Calculated properties

Crystal; System; Functional; Remark; Atoms-in-molecules (AIM) charge on the kicked Si before the impulse [e]; Mean Bader charge on the bonded Ge neighbors before the kick [e]
H-terminated Si0.5Ge0.5(100)-(2×1), one H per dimer atom, with Cl replacing H at 0.8 nm⁻²; recoil ejection of SiCl from the surface, kick along the outward normal to the group SiCl as a whole, which has 3 Si-Ge bonds to the surface and whose Si lies 1.94 Å below the highest atom, 1.22 nm² cell at 0 K; DFT (r2SCAN); Bader's method divides the host's own bonds unreliably; 0.93; -0.12